When Zr₆GaGe (P6̄m2) is calculated with vdW-DF-cx, the ΔEf is -0.39 eV/atom.